Computed values

arsenic tritelluride (As2Te3), ultrathin sheet by RPBE+D3 => E_vac − E_VBM 4.34 eV
alpha-quartz germania (0001), 9.5 Å film by r2SCAN+SOC => E_vac − E_VBM 8.63 eV
ε-InSe [P-6m2], sheet, 3 layers by HSE06@PBE => E_vac − E_VBM 5.81 eV
wurtzite boron nitride (11-20), 5.1 Å film by DFT-PBE => E_vac − E_VBM 6.56 eV
Rh2O3(II)-type indium(III) oxide (100), 16.0 Å film by DFT-PBEsol => E_vac − E_VBM 5.92 eV; vs experimental value: In2O3 (Ia-3): ionisation energy = 8.15 eV
ScGeBiTe4 [R3m], sheet, 1 layer by rev-vdW-DF2 (remark: doubtful) => E_vac − E_VBM 5.95 eV
LaSi2NbO8 (100) [I-4m2, no. 119], 3.4 Å film by DFT-PBE => E_vac − E_VBM 6.74 eV
InAuSeTe (11-20) [R3m, no. 160], 4.5 Å film by rev-vdW-DF2 => E_vac − E_VBM 5.69 eV
In2SeS [P63mc], sheet, 3 layers by LAK (remark: doubtful) => E_vac − E_VBM 6.31 eV
BaAl2Te4 [I422], (100) surface, 16.9 Å film by DFT (r2SCAN) => E_vac − E_VBM 5.63 eV
stishovite (silica), (001) face, 5.4 Å film by RPBE => E_vac − E_VBM 7.85 eV; vs experimental value: SiO2 (amorphous): ionisation energy = 9.4 eV
lanthanum yttrium oxide (LaYO3) [P3m1, no. 156], (11-20) face, 5.7 Å film by DFT (LDA) => E_vac − E_VBM 4.05 eV
Ga3P2Sb [P3m1], (11-20) surface, 4.0 Å film by DFT-PBEsol => E_vac − E_VBM 5.30 eV
In2Al2PAs3 [Cm], (010) surface, 8.2 Å film by PBE0@PBE => E_vac − E_VBM 5.95 eV
Ga2GeSiO7 (010) [Cm, no. 8], 12.2 Å film by PBE+D3(BJ) => E_vac − E_VBM 7.38 eV
In2PBr (100) [Pmn21, no. 31], 4.1 Å film by PBEsol+D3(BJ) => E_vac − E_VBM 5.19 eV
PbCl2 [Fm-3m], (110) surface, 7.3 Å film by RPBE => E_vac − E_VBM 6.31 eV
Sn2S3Se [Pm, no. 6], ultrathin sheet, 2 layers by PBE+D3(BJ) (remark: doubtful) => E_vac − E_VBM 6.41 eV
AlGa4P5 (100) [I-4m2, no. 119], 7.7 Å film by PBE+D3(BJ) => E_vac − E_VBM 5.44 eV
β-gallium(II) sulfide, ultrathin sheet, 2 layers by PBEsol+D3 => E_vac − E_VBM 5.96 eV; vs experimental value: GaS (P63/mmc): ionisation energy = 6.5 eV
B2NP [R3m], (11-20) surface, 8.7 Å film by revPBE => E_vac − E_VBM 4.74 eV
CuNaSe (100) [P4/nmm, no. 129], 8.1 Å film by DFT-PBEsol => E_vac − E_VBM 3.40 eV
In4NPAs2 (010) [Cm, no. 8], 10.3 Å film by DFT-PBE => E_vac − E_VBM 5.00 eV
gallium selenide (GaSe), neutral antisite Ga on the Se sublattice in a sheet, 36-atom cell by hybrid DFT (HSE06) (remark: doubtful) => E_vac − E_VBM 5.02 eV